PBEsol, with HSE06's band energies run on Bi2OSe2 (P4/nmm) finished: percentage of n-type resistivity due to acoustic-phonon scattering, rounded to the nearest 5% = 0.00 %, electron momentum relaxation time = 25 fs, mobility of electrons along the most favourable axis, calculated with full matrix elements = 530 cm²/Vs, n-type Seebeck coefficient magnitude predicted by that model for 10¹⁸ carriers/cm³ = 410 uV/K, electron density-of-states effective mass (HSE06) = 0.82 m_e, basal-plane electron mobility = 530 cm²/Vs
PBEsol, with HSE06's band energies run on LaZnPO (P4/nmm) finished: percentage of n-type resistivity due to acoustic-phonon scattering, rounded to the nearest 5% = 15 %, electron momentum relaxation time = 27 fs, mobility of electrons along the most favourable axis, calculated with full matrix elements = 230 cm²/Vs, n-type Seebeck coefficient magnitude predicted by that model for 10¹⁸ carriers/cm³ = 300 uV/K, electron density-of-states effective mass (HSE06) = 0.32 m_e, μ_e ⊥ c (tetragonal, trigonal or hexagonal) = 230 cm²/Vs